Relaxed structures from a DFT study of a Si vacancy near the interface of SiO2 on Si0.75Ge0.25(110) strained to Si

They can include metastable forms and reference structures, such as a clean host or a free molecule. Learned potentials proposed many of the starting structures, and made any amorphous part.

A periodic cell (Ge24H6O73Si127, charge -4), relaxed in r2SCAN:
230
Lattice="10.8886 0 0 0 11.5491 0 -0.1192 0.8476 31.2664" pbc="T T T"
Si 1.486 0.333 0.633
Si 1.491 4.087 0.56
Si 7.923 2.162 0.664
Si 2.842 6.032 0.706
Si 7.951 6.076 0.671
Si 1.456 7.905 0.665
Si 2.717 9.888 0.722
Si 2.891 2.204 0.786
Si 8.072 9.941 0.821
Si 6.624 0.219 0.858
Si 6.668 4.134 0.863
Si 6.705 8.045 0.853
Si 0 0.323 2.5
Si 9.48 2.212 2.455
Si 0.011 4.127 2.451
Si 9.49 6.034 2.48
Ge 0.01 7.965 2.584
Si 9.533 9.945 2.622
Si 4.011 6.061 2.734
Si 3.978 9.927 2.705
Si 5.352 0.263 2.789
Si 4.039 2.189 2.786
Ge 5.39 4.135 2.832
Ge 5.381 8.011 2.795
Si 1.226 0.301 4.531
Si 8.17 2.219 4.466
Si 1.287 4.196 4.478
Si 8.202 6.075 4.508
Si 6.792 0.321 4.617
Ge 2.608 2.226 4.642
Si 2.665 6.072 4.634
Si 1.302 7.966 4.628
Ge 8.187 9.932 4.61
Si 6.869 4.16 4.666
Si 6.829 7.973 4.665
Ge 2.633 9.933 4.65
Si 10.859 0.292 6.51
Ge 9.475 2.227 6.498
Ge 0.003 4.202 6.497
Si 4.094 6.097 6.528
Si 9.504 6.134 6.467
Si 5.478 0.303 6.571
Ge 4.094 2.264 6.591
Si 5.492 4.198 6.567
Si -0.015 8.023 6.564
Si 5.446 8.026 6.556
Si 9.521 9.935 6.58
Si 4.093 9.953 6.56
Ge 8.143 6.12 8.429
Ge 1.363 0.342 8.465
Si 6.81 0.332 8.503
Si 2.724 2.285 8.535
Si 8.143 2.253 8.496
Si 1.356 4.169 8.478
Si 6.79 4.165 8.502
Ge 2.738 6.114 8.514
Si 1.359 8.064 8.488
Si 6.769 8.072 8.491
Si 2.753 9.943 8.497
Si 8.166 9.96 8.499
Si 0.001 0.353 10.434
Si 9.513 2.263 10.402
Si 0.022 4.154 10.408
Ge 9.581 6.136 10.397
Si 5.443 8.056 10.424
Si 9.552 9.979 10.41
Ge 5.432 0.341 10.462
Si 4.035 2.276 10.466
Ge 5.431 4.207 10.466
Si 4.08 6.16 10.489
Si 0.061 8.092 10.46
Si 4.052 9.938 10.466
Si 8.155 2.31 12.335
Si 1.353 4.199 12.344
Si 6.759 8.082 12.35
Si 1.376 0.344 12.35
Si 6.818 0.38 12.41
Si 2.712 2.278 12.402
Si 6.798 4.202 12.418
Ge 8.162 6.151 12.369
Si 2.733 9.973 12.424
Ge 8.19 9.983 12.366
Ge 2.744 6.131 12.483
Si 1.342 8.08 12.451
Si 4.122 2.255 14.3
Ge 9.554 2.382 14.27
Si 5.443 4.186 14.335
Si 0.111 4.294 14.329
Si 9.582 6.174 14.277
Si 5.417 8.013 14.267
Ge -0.004 11.913 14.309
Si 5.446 11.882 14.329
Si 0.046 8.07 14.435
Si 9.529 9.939 14.352
Si 4.074 9.955 14.382
Ge 3.958 6.076 14.683
Si 1.809 4.619 15.968
Si 1.411 0.498 16.225
Si 2.78 2.43 16.204
Ge 8.117 6.149 16.16
Si 6.67 8.071 16.233
Si 8.076 9.96 16.21
Ge 8.259 2.293 16.326
Si 6.79 4.182 16.255
Si 2.588 10.041 16.264
Si 6.798 11.91 16.273
Ge 1.536 7.826 16.39
Si 4.587 7.875 17.359
Si 0.433 4.424 17.843
Si 9.604 6.042 17.986
Si 9.956 2.458 18.072
Si 9.461 10.043 18.078
Si 0.059 11.877 18.136
Si 4.144 2.298 18.158
Si 10.732 8.085 18.162
Si 3.89 10.006 18.197
Si 5.388 11.805 18.165
Si 5.626 4.147 18.312
Si 4.82 6.288 19
H 3.229 2.289 19.346
O 1.262 4.543 19.309
O 8.723 5.525 19.315
O 9.173 2.84 19.492
O 6.718 3.763 19.518
O 8.576 10.214 19.474
O 0.898 11.635 19.558
O 6.28 11.594 19.562
O 3.106 10.206 19.689
O 3.397 6.071 19.787
Si 8.243 4.097 19.896
O 5.88 6.875 20.146
Si 2.048 5.448 20.384
Si 0.284 7.973 20.436
Si 7.343 10.694 20.36
Si 1.774 10.659 20.497
O 1.117 6.648 20.94
O 1.002 9.331 21.013
O 6.695 9.342 21.014
H 9.88 7.908 21.16
Si 6.043 7.902 21.352
O 8.377 4.196 21.491
O 7.918 11.675 21.529
O 2.441 4.522 21.672
O 1.993 11.471 21.9
O 4.608 8.22 22.061
O 4.931 3.99 22.547
O 6.9 7.113 22.505
O 3.071 2.122 22.622
Si 3.326 3.718 22.717
O 6.562 1.982 22.949
Si 7.623 0.768 22.962
Si 8.759 4.605 22.966
Si 2.073 0.96 23.123
O 9.202 6.166 23.133
Si 6.073 3.397 23.547
O 9.985 3.707 23.5
O 0.669 1.615 23.63
Si 8.079 7.245 23.593
O 8.991 1.252 23.665
Si 4.432 8.325 23.652
O 8.373 8.852 23.727
O 7.377 4.325 23.799
O 6.958 11.159 23.855
O 3.172 9.251 24.01
Si 10.169 2.238 24.151
H 0.372 9.612 24.185
O 2.938 4.091 24.263
O 4.123 6.845 24.255
O 5.771 8.935 24.345
O 2.659 11.745 24.44
Si 7.189 9.704 24.475
O 5.338 3.253 25.001
O 0.788 9.903 25
Si 2.373 10.247 24.997
O 7.781 6.823 25.143
Si 3.902 3.787 25.537
O 10.044 2.445 25.769
Si 3.601 6.667 25.779
O 1.998 6.896 25.866
O 7.582 9.932 26.027
O 10.271 7.113 26.128
O 9.059 4.836 26.346
O 4.026 5.203 26.329
Si 8.806 6.435 26.337
O 3.268 2.655 26.483
O 2.873 10.053 26.53
H 6.609 12.248 26.526
O 4.328 7.831 26.618
Si 0.786 7.028 26.926
Si 9.447 3.384 26.953
Si 6.748 10.89 27.05
Si 4.044 9.26 27.325
O 5.306 10.235 27.259
O 8.116 2.769 27.645
O 8.165 7.018 27.691
O 1.379 1.3 27.763
Si 2.657 2.272 27.922
O 0.835 5.761 27.906
O 1.003 8.305 27.875
O 10.497 3.54 28.176
O 7.482 10.912 28.483
O 9.877 12.036 28.547
O 2.186 3.639 28.655
O 9.683 9.441 28.71
O 3.744 1.478 28.82
Si 0.789 4.443 28.816
O 7.354 4.939 28.907
O 3.813 8.861 28.875
Si 7.438 3.342 29.009
Si 7.409 6.536 29.031
Si 0.555 12.128 28.955
O 5.915 2.827 29.064
O 5.902 7.141 29.077
Si 0.359 9.184 29.056
O 1.121 10.614 29.095
Si 8.945 10.828 29.118
Si 4.786 2.058 29.922
Si 4.754 7.978 29.876
O 8.3 2.918 30.317
O 8.299 6.966 30.317
O 0.694 1.343 30.368
O 0.552 4.825 30.361
O 0.486 8.518 30.513
O 3.784 6.966 30.679
O 8.883 10.917 30.716
O 5.502 0.9 30.782
O 5.522 9.007 30.845
H 3.533 10.754 30.838
O 3.968 3.057 30.885
H 5.596 5.032 30.992

A periodic cell (Ge24H6O73Si127, charge -3, net moment 1 μB), relaxed in r2SCAN:
230
Lattice="10.8886 0 0 0 11.5491 0 -0.1192 0.8476 31.2664" pbc="T T T"
Si 1.501 4.106 0.539
Si 1.497 0.335 0.632
Si 7.943 2.171 0.638
Si 7.976 6.09 0.628
Si 2.862 6.047 0.681
Si 1.467 7.912 0.66
Si 2.733 9.894 0.718
Si 2.901 2.218 0.778
Si 6.694 4.147 0.842
Si 6.717 8.045 0.846
Si 8.077 9.946 0.813
Si 6.636 0.229 0.857
Si 0.019 0.318 2.516
Si 9.503 2.214 2.458
Si 0.031 4.132 2.457
Si 9.502 6.037 2.468
Ge 0.026 7.965 2.581
Si 9.547 9.941 2.625
Si 4.036 6.057 2.712
Si 4.002 9.919 2.703
Si 5.364 0.264 2.791
Si 4.053 2.195 2.791
Ge 5.42 4.134 2.821
Ge 5.408 8.004 2.802
Si 8.185 2.206 4.478
Si 1.301 4.176 4.496
Si 8.222 6.057 4.512
Si 1.255 0.284 4.555
Si 6.803 0.305 4.629
Si 2.687 6.06 4.612
Si 1.316 7.957 4.626
Ge 8.204 9.917 4.621
Ge 2.634 2.215 4.662
Si 6.878 4.142 4.671
Si 6.843 7.957 4.683
Ge 2.664 9.915 4.65
Si -0.005 0.26 6.532
Ge 9.495 2.188 6.498
Ge 0.014 4.17 6.517
Si 4.103 6.059 6.515
Si 9.52 6.105 6.493
Si 5.486 0.273 6.583
Ge 4.101 2.228 6.616
Si 5.501 4.163 6.576
Si 0.005 7.992 6.576
Si 5.463 7.986 6.589
Si 4.107 9.914 6.579
Si 9.539 9.905 6.601
Ge 1.378 0.286 8.5
Si 6.825 0.285 8.515
Si 8.159 2.21 8.491
Si 1.366 4.126 8.512
Si 6.807 4.124 8.517
Ge 2.751 6.07 8.494
Ge 8.166 6.081 8.471
Si 1.363 8.014 8.516
Si 6.782 8.023 8.546
Si 2.773 9.889 8.522
Si 8.181 9.914 8.527
Si 2.739 2.24 8.571
Si 9.524 2.209 10.417
Si 0.023 4.11 10.449
Si -0.002 0.29 10.47
Si 4.061 2.225 10.505
Ge 5.468 4.16 10.494
Si 4.109 6.107 10.454
Ge 9.578 6.092 10.464
Si 0.067 8.042 10.494
Si 5.474 8.005 10.508
Si 4.076 9.885 10.486
Si 9.549 9.913 10.455
Ge 5.457 11.829 10.482
Si 8.151 2.211 12.334
Si 2.709 2.21 12.426
Si 1.353 4.134 12.397
Ge 2.719 6.098 12.38
Si 2.743 9.914 12.422
Si 1.374 11.823 12.395
Si 6.829 11.83 12.448
Si 6.847 4.141 12.451
Ge 8.231 6.108 12.508
Si 1.335 8.046 12.498
Si 6.784 8.014 12.479
Ge 8.245 9.893 12.467
Si 4.093 2.184 14.337
Ge 9.53 2.26 14.262
Si 5.446 4.106 14.339
Si 0.027 4.19 14.347
Si 5.423 11.805 14.345
Ge 4.08 6.069 14.403
Si 9.729 6.229 14.414
Si 5.407 8.044 14.399
Si 9.635 9.793 14.449
Si 3.986 9.925 14.438
Ge 0.007 11.818 14.375
Si 0.397 8.069 14.692
Si 1.498 4.132 16.175
Ge 8.162 6.105 16.236
Ge 2.421 6.327 16.192
Si 2.38 9.708 16.228
Si 2.755 2.167 16.266
Ge 8.187 2.205 16.276
Si 6.786 4.147 16.254
Si 8.134 9.896 16.277
Si 1.359 11.829 16.347
Si 6.773 11.802 16.268
Si 6.707 8.03 16.374
Si 0.175 4.236 18.064
Si 3.921 6.018 18.091
Si 9.582 6.066 18.13
Si 5.331 11.726 18.141
Si 4.124 2.194 18.177
Si 9.664 2.354 18.172
Si 5.409 4.164 18.169
Si -0.032 8.031 18.214
Si 3.803 9.896 18.215
Si 9.437 9.895 18.216
Si 5.225 7.941 18.293
Si 10.807 11.81 18.251
H 3.221 2.205 19.373
O 8.584 2.781 19.369
O 8.631 5.543 19.413
O 6.355 4.193 19.547
O 1.024 4.349 19.512
O 3.112 5.979 19.546
O 6.237 11.589 19.531
O 8.472 10.131 19.562
O 3.011 10.201 19.67
O 0.795 11.634 19.658
O 6.036 7.699 19.757
Si 7.932 4.17 19.895
Si 1.887 5.391 20.404
Si 7.332 10.831 20.429
Si 0.186 7.952 20.507
Si 1.706 10.631 20.54
O 0.997 6.597 21.006
O 0.962 9.3 21.077
H 9.831 7.947 21.316
Si 6.084 8.168 21.283
O 6.645 9.681 21.355
O 8.162 4.11 21.489
O 7.953 11.922 21.468
O 2.482 4.578 21.684
O 2.002 11.454 21.922
O 4.613 8.187 21.993
O 6.963 7.188 22.272
O 3.068 2.143 22.59
O 4.934 4.011 22.599
Si 3.329 3.736 22.725
Si 8.693 4.577 22.91
Si 7.64 0.829 22.973
O 6.54 1.999 23.05
O 9.17 6.128 23.008
Si 2.083 0.979 23.112
O 9.95 3.693 23.396
Si 8.094 7.261 23.441
O 0.68 1.641 23.612
Si 6.061 3.426 23.613
Si 4.452 8.322 23.588
O 8.418 8.855 23.632
O 8.998 1.259 23.723
O 7.002 11.153 23.789
O 7.372 4.347 23.852
O 3.234 9.292 23.973
Si 10.182 2.269 24.126
H 0.429 9.609 24.094
O 4.114 6.859 24.223
O 2.913 4.083 24.273
O 5.823 8.897 24.251
Si 7.228 9.692 24.385
O 2.675 11.78 24.438
O 0.819 9.9 24.922
O 7.808 6.854 25.018
Si 2.398 10.266 24.954
O 5.323 3.296 25.065
Si 3.871 3.818 25.556
O 10.09 2.528 25.741
Si 3.588 6.703 25.747
O 1.987 6.955 25.832
O 7.603 9.904 25.951
O 10.262 7.154 26.12
O 9.047 4.884 26.315
O 3.979 5.244 26.331
Si 8.785 6.481 26.255
O 3.239 2.692 26.514
O 2.866 10.064 26.5
H 6.697 12.246 26.462
O 4.336 7.854 26.589
Si 9.455 3.441 26.919
Si 0.785 7.064 26.901
Si 6.784 10.877 26.968
O 5.317 10.273 27.168
Si 4.061 9.293 27.275
O 8.131 2.802 27.618
O 8.106 7.043 27.61
O 1.368 1.324 27.799
Si 2.643 2.3 27.948
O 0.864 5.793 27.883
O 1.014 8.326 27.874
O 10.485 3.598 28.166
O 7.487 10.875 28.426
O 9.866 12.038 28.55
O 2.171 3.655 28.705
O 9.689 9.435 28.714
O 3.738 1.507 28.843
Si 0.784 4.487 28.805
O 3.856 8.92 28.843
O 7.373 4.962 28.91
Si 7.458 3.363 28.984
Si 7.414 6.562 28.981
Si 0.539 12.137 28.97
O 5.934 2.845 29.066
O 5.907 7.16 29.07
Si 0.368 9.193 29.055
O 1.117 10.63 29.122
Si 8.935 10.819 29.093
Si 4.761 8.012 29.846
Si 4.803 2.081 29.92
O 8.315 2.927 30.3
O 8.309 6.996 30.273
O 0.662 1.342 30.397
O 0.54 4.872 30.358
O 0.496 8.524 30.516
O 3.773 7.003 30.64
O 8.854 10.918 30.695
O 5.52 0.921 30.785
H 3.549 10.76 30.836
O 3.999 3.074 30.908
O 5.522 9.015 30.856
H 5.602 5.044 30.988

A periodic cell (Ge24H6O73Si127, charge -3, net moment 1 μB), relaxed in r2SCAN:
230
Lattice="10.8886 0 0 0 11.5491 0 -0.1192 0.8476 31.2664" pbc="T T T"
Si 1.476 0.325 0.643
Si 1.483 4.098 0.566
Si 7.95 6.077 0.636
Si 7.917 2.162 0.664
Si 2.839 6.038 0.703
Si 1.445 7.904 0.664
Si 2.711 9.884 0.733
Si 2.876 2.207 0.799
Si 8.053 9.935 0.82
Si 6.614 0.218 0.872
Si 6.665 4.136 0.855
Si 6.692 8.034 0.859
Si 10.875 0.301 2.515
Si 9.474 2.197 2.468
Si -0.002 4.115 2.461
Si 9.471 6.018 2.476
Ge -0.007 7.948 2.583
Si 9.516 9.924 2.631
Si 4.005 6.049 2.734
Si 3.972 9.906 2.719
Si 5.334 0.248 2.801
Si 4.026 2.179 2.804
Ge 5.385 4.125 2.83
Ge 5.379 7.994 2.817
Si 8.152 2.186 4.479
Si 1.259 4.163 4.502
Si 8.186 6.04 4.521
Si 1.211 0.268 4.555
Si 6.77 0.287 4.637
Si 2.647 6.043 4.632
Si 1.277 7.935 4.635
Ge 8.166 9.895 4.628
Ge 2.589 2.198 4.661
Si 6.846 4.122 4.68
Si 6.808 7.936 4.704
Ge 2.619 9.897 4.66
Si 10.837 0.235 6.536
Ge 9.453 2.167 6.506
Ge 10.863 4.149 6.526
Si 4.061 6.032 6.534
Si 9.476 6.081 6.492
Si 5.443 0.247 6.586
Ge 4.051 2.201 6.622
Si 5.457 4.135 6.577
Si 5.417 7.962 6.605
Si 10.848 7.97 6.577
Si 4.062 9.89 6.588
Si 9.492 9.881 6.61
Ge 1.318 0.254 8.51
Si 6.772 0.259 8.52
Si 8.112 2.178 8.497
Si 1.311 4.094 8.526
Si 6.759 4.091 8.514
Ge 2.698 6.036 8.514
Ge 8.111 6.049 8.456
Si 1.321 7.989 8.508
Si 2.724 9.866 8.529
Si 8.13 9.889 8.534
Si 2.679 2.208 8.576
Si 6.735 7.996 8.564
Si 9.478 2.175 10.411
Ge 9.533 6.053 10.437
Si 3.992 2.198 10.51
Si -0.023 4.068 10.466
Ge 5.405 4.119 10.482
Si 4.054 6.075 10.482
Si 0.011 8.008 10.475
Si 5.411 7.972 10.524
Si 4.024 9.856 10.5
Si 9.478 9.873 10.473
Ge 5.396 11.814 10.483
Si 10.833 11.801 10.484
Si 8.15 2.195 12.346
Si 1.264 4.1 12.44
Si 6.799 4.097 12.416
Ge 2.647 6.034 12.404
Ge 8.139 6.059 12.435
Si 2.699 9.888 12.448
Si 1.347 11.804 12.391
Si 6.786 11.835 12.428
Si 2.667 2.201 12.45
Si 6.658 7.931 12.531
Si 1.296 8.01 12.46
Ge 8.114 9.858 12.46
Ge 9.607 2.323 14.236
Si 4.092 2.154 14.345
Si 5.441 4.055 14.317
Si 9.588 6.06 14.319
Si 5.426 11.79 14.345
Si 0.014 7.996 14.447
Si 4.025 9.892 14.424
Si 9.514 9.869 14.414
Ge 0.017 11.829 14.38
Si 0.173 4.231 14.521
Ge 3.85 5.853 14.528
Si 5.254 7.89 14.495
Ge 8.258 2.204 16.23
Si 6.787 4.085 16.235
Ge 8.099 6.074 16.19
Si 1.454 0.479 16.308
Si 2.864 2.433 16.319
Si 8.07 9.889 16.277
Si 6.791 11.83 16.263
Si 2.361 4.856 16.437
Ge 1.504 7.836 16.377
Si 6.653 7.991 16.402
Si 2.658 9.981 16.359
Si 0.483 4.449 17.872
Si 9.93 2.476 17.956
Si 9.635 6.069 17.975
Si 3.939 5.756 18.137
Si 9.471 10.045 18.137
Si 4.224 2.153 18.23
Si 5.576 4.067 18.246
Si 10.764 8.099 18.161
Si 5.466 11.735 18.208
Si 0.045 11.901 18.179
Si 5.152 7.826 18.291
Si 3.966 9.938 18.344
O 9.031 2.942 19.269
H 3.307 2.185 19.417
O 8.816 5.63 19.363
O 6.644 4.094 19.522
O 0.979 4.464 19.495
O 6.455 11.692 19.542
O 3.221 5.85 19.641
O 8.63 10.159 19.572
O 0.88 11.668 19.601
Si 8.219 4.208 19.847
O 5.951 7.575 19.766
O 3.099 10.245 19.756
Si 1.912 5.383 20.442
Si 7.463 10.826 20.439
Si 0.277 7.979 20.451
Si 1.748 10.686 20.542
O 1.115 6.679 20.992
O 0.973 9.348 21.02
H 9.846 7.925 21.116
O 6.697 9.635 21.239
Si 6.076 8.14 21.261
O 8.437 4.115 21.434
O 8.076 11.861 21.533
O 2.376 4.535 21.746
O 1.952 11.477 21.949
O 4.62 8.234 21.995
O 6.954 7.184 22.274
O 3.059 2.126 22.627
O 4.896 4.005 22.55
Si 3.299 3.721 22.748
Si 8.76 4.611 22.903
Si 7.657 0.839 22.991
O 6.556 2.015 22.964
O 9.191 6.178 23.006
Si 2.055 0.983 23.155
Si 6.058 3.436 23.538
O 9.972 3.747 23.518
Si 8.075 7.268 23.456
Si 4.444 8.338 23.592
O 8.392 8.865 23.638
O 0.658 1.654 23.651
O 7.356 4.387 23.714
O 8.969 1.313 23.79
O 6.979 11.17 23.785
O 3.215 9.297 23.973
H 0.41 9.581 24.13
Si 10.178 2.295 24.197
O 4.106 6.868 24.211
O 2.923 4.076 24.298
O 5.81 8.914 24.26
Si 7.212 9.712 24.397
O 2.646 11.772 24.468
O 5.355 3.306 25.008
O 7.796 6.839 25.023
O 0.805 9.882 24.951
Si 2.383 10.253 24.977
Si 3.912 3.811 25.559
Si 3.592 6.697 25.743
O 10.1 2.514 25.811
O 1.989 6.932 25.836
O 7.592 9.93 25.956
O 10.253 7.126 26.114
O 9.015 4.863 26.328
O 4.02 5.243 26.318
Si 8.772 6.464 26.268
O 3.302 2.68 26.524
O 2.866 10.052 26.514
H 6.646 12.251 26.473
O 4.338 7.852 26.58
Si 0.777 7.049 26.9
Si 9.436 3.435 26.967
Si 6.766 10.888 26.988
O 5.314 10.253 27.199
Si 4.056 9.275 27.294
O 8.11 2.788 27.645
O 8.091 7.036 27.616
O 1.37 1.326 27.78
Si 2.651 2.293 27.943
O 0.854 5.783 27.883
O 0.994 8.321 27.859
O 10.461 3.606 28.211
O 7.487 10.898 28.432
O 9.869 12.043 28.558
O 2.169 3.656 28.676
O 9.681 9.444 28.713
Si 0.784 4.484 28.818
O 3.724 1.491 28.853
O 7.357 4.954 28.91
O 3.831 8.888 28.851
Si 7.429 3.356 29.008
Si 7.393 6.554 28.99
Si 0.361 9.193 29.047
Si 0.547 12.137 28.962
O 5.903 2.847 29.078
O 5.883 7.145 29.072
O 1.119 10.625 29.098
Si 8.933 10.828 29.104
Si 4.779 2.073 29.937
Si 4.739 7.989 29.864
O 8.284 2.919 30.32
O 8.285 6.992 30.279
O 0.681 1.339 30.386
O 0.554 4.875 30.365
O 0.493 8.521 30.505
O 3.753 6.983 30.66
O 8.838 10.915 30.703
O 5.5 0.914 30.795
O 3.965 3.066 30.914
O 5.5 9 30.862
H 3.529 10.75 30.852
H 5.58 5.025 30.995

A periodic cell (Ge24H6O73Si127, charge -3, net moment 1 μB), relaxed in r2SCAN:
230
Lattice="10.8886 0 0 0 11.5491 0 -0.1192 0.8476 31.2664" pbc="T T T"
Si 1.492 0.331 0.626
Si 1.498 4.086 0.556
Si 7.929 2.167 0.656
Si 2.85 6.032 0.695
Si 7.959 6.082 0.666
Si 1.462 7.904 0.664
Si 2.723 9.888 0.715
Si 2.898 2.204 0.785
Si 6.71 8.048 0.845
Si 8.078 9.945 0.817
Si 6.63 0.223 0.859
Si 6.675 4.139 0.859
Si 0.005 0.323 2.5
Si 9.489 2.217 2.457
Si 0.02 4.131 2.456
Si 9.497 6.038 2.477
Ge 0.019 7.967 2.584
Si 9.539 9.944 2.624
Si 4.016 6.063 2.728
Si 3.985 9.926 2.7
Si 5.356 0.263 2.79
Si 4.046 2.192 2.789
Ge 5.396 4.138 2.828
Ge 5.389 8.012 2.789
Si 1.237 0.301 4.53
Si 8.17 2.222 4.467
Si 1.295 4.192 4.481
Si 8.207 6.075 4.502
Si 6.796 0.321 4.619
Ge 2.617 2.226 4.646
Si 2.672 6.073 4.629
Si 1.308 7.97 4.624
Ge 2.644 9.933 4.644
Ge 8.191 9.932 4.609
Si 6.869 4.161 4.665
Si 6.831 7.974 4.658
Si -0.025 0.292 6.505
Ge 9.479 2.223 6.489
Ge 0.004 4.199 6.494
Si 4.096 6.094 6.526
Si 9.51 6.133 6.464
Si 5.48 0.303 6.569
Ge 4.098 2.26 6.592
Si 5.492 4.197 6.565
Si -0.009 8.022 6.563
Si 5.449 8.023 6.551
Si 9.528 9.935 6.58
Si 4.098 9.952 6.558
Ge 8.146 6.12 8.422
Ge 1.365 0.337 8.46
Si 6.815 0.327 8.499
Si 2.728 2.282 8.533
Si 8.146 2.251 8.486
Si 1.361 4.168 8.473
Si 6.794 4.165 8.499
Ge 2.741 6.113 8.513
Si 1.363 8.061 8.488
Si 6.771 8.069 8.486
Si 2.758 9.942 8.495
Si 8.171 9.956 8.499
Si -0.003 0.347 10.429
Si 9.517 2.262 10.4
Si 0.022 4.154 10.4
Ge 9.582 6.134 10.391
Si 5.447 8.058 10.417
Si 9.554 9.97 10.411
Ge 5.439 0.34 10.459
Si 4.041 2.274 10.465
Ge 5.435 4.206 10.464
Si 4.088 6.161 10.49
Si 0.063 8.087 10.457
Si 4.057 9.938 10.461
Si 1.375 0.339 12.344
Si 8.163 2.31 12.335
Si 1.353 4.193 12.335
Si 6.758 8.08 12.343
Si 6.826 0.379 12.411
Si 2.712 2.272 12.396
Si 6.804 4.201 12.414
Ge 8.164 6.152 12.364
Si 1.347 8.074 12.448
Si 2.734 9.97 12.413
Ge 8.197 9.978 12.372
Ge 2.746 6.124 12.482
Si 4.119 2.246 14.295
Ge 9.562 2.377 14.268
Si 5.455 4.165 14.335
Si 0.109 4.298 14.317
Si 9.579 6.175 14.275
Si 5.404 8.003 14.257
Ge -0.001 11.909 14.305
Si 5.447 11.877 14.325
Si 0.057 8.062 14.435
Si 9.535 9.932 14.363
Si 4.069 9.953 14.372
Ge 3.978 6.05 14.671
Si 1.809 4.654 15.962
Si 1.405 0.527 16.219
Si 2.788 2.458 16.202
Ge 8.108 6.144 16.154
Si 6.65 8.061 16.227
Si 8.064 9.951 16.209
Ge 8.262 2.286 16.318
Si 6.79 4.173 16.26
Si 2.588 10.072 16.253
Si 6.798 11.907 16.264
Ge 1.528 7.863 16.412
Si 4.544 7.856 17.336
Si 0.429 4.434 17.842
Si 9.592 6.045 17.982
Si 9.958 2.458 18.062
Si 9.45 10.043 18.079
Si 0.055 11.876 18.134
Si 4.143 2.296 18.16
Si 10.719 8.084 18.173
Si 3.887 10.005 18.185
Si 5.39 11.8 18.158
Si 5.626 4.143 18.321
Si 4.796 6.283 19.001
H 3.222 2.285 19.342
O 1.247 4.541 19.309
O 8.71 5.534 19.307
O 9.177 2.854 19.473
O 6.718 3.764 19.524
O 8.569 10.211 19.474
O 0.906 11.631 19.544
O 6.282 11.596 19.55
O 3.113 10.209 19.672
O 3.375 6.061 19.781
Si 8.245 4.103 19.897
O 5.853 6.909 20.122
Si 2.03 5.441 20.393
Si 0.279 7.976 20.448
Si 7.338 10.697 20.364
Si 1.783 10.661 20.491
O 1.1 6.641 20.943
O 1.02 9.327 20.992
O 6.679 9.351 21.012
H 9.873 7.926 21.168
Si 6.02 7.914 21.352
O 8.393 4.194 21.486
O 7.911 11.683 21.525
O 2.429 4.516 21.674
O 2.011 11.479 21.884
O 4.584 8.227 22.058
O 4.922 3.998 22.545
O 6.876 7.112 22.497
O 3.073 2.121 22.625
Si 3.319 3.715 22.721
O 6.553 1.989 22.939
Si 7.618 0.779 22.96
Si 8.76 4.61 22.965
Si 2.07 0.956 23.118
O 9.188 6.177 23.121
Si 6.067 3.404 23.542
O 9.987 3.721 23.509
O 0.668 1.624 23.614
Si 8.057 7.246 23.585
O 8.983 1.273 23.657
Si 4.406 8.331 23.651
O 8.344 8.851 23.722
O 7.373 4.332 23.788
O 6.954 11.171 23.854
O 3.125 9.225 24.019
Si 10.172 2.243 24.144
O 2.932 4.092 24.267
O 4.118 6.845 24.255
O 5.742 8.957 24.336
O 2.656 11.749 24.442
Si 7.168 9.713 24.469
H 0.359 9.2 24.715
O 0.745 10.053 24.92
O 5.337 3.261 24.998
Si 2.35 10.256 24.993
O 7.784 6.822 25.142
Si 3.901 3.79 25.537
O 10.05 2.445 25.765
Si 3.606 6.671 25.782
O 2 6.915 25.878
O 7.564 9.93 26.023
O 10.285 7.13 26.122
O 9.085 4.845 26.349
O 4.019 5.206 26.333
Si 8.816 6.441 26.33
O 3.274 2.659 26.49
O 2.868 10.038 26.522
H 6.611 12.256 26.527
O 4.343 7.831 26.619
Si 9.455 3.384 26.947
Si 0.792 7.018 26.943
Si 6.742 10.896 27.048
Si 4.046 9.261 27.319
O 5.297 10.25 27.269
O 8.118 2.779 27.639
O 8.184 7.022 27.69
O 1.389 1.295 27.769
Si 2.664 2.27 27.925
O 0.833 5.749 27.913
O 0.996 8.299 27.891
O 10.5 3.528 28.18
O 7.481 10.916 28.482
O 9.879 12.038 28.546
O 2.188 3.631 28.671
O 9.679 9.443 28.715
O 3.751 1.48 28.828
Si 0.788 4.429 28.822
O 7.364 4.946 28.914
O 3.814 8.858 28.872
Si 7.447 3.348 29.005
Si 7.424 6.542 29.028
Si 0.556 12.127 28.954
O 5.925 2.833 29.072
O 5.918 7.15 29.079
Si 0.353 9.185 29.066
O 1.119 10.613 29.108
Si 8.944 10.834 29.114
Si 4.795 2.062 29.924
Si 4.761 7.982 29.869
O 8.309 2.922 30.315
O 8.314 6.968 30.318
O 0.692 1.343 30.371
O 0.547 4.816 30.368
O 0.476 8.521 30.526
O 3.796 6.965 30.677
O 8.887 10.927 30.716
O 5.51 0.904 30.787
O 5.522 9.013 30.846
H 3.541 10.756 30.834
O 3.981 3.058 30.896
H 5.598 5.036 30.992
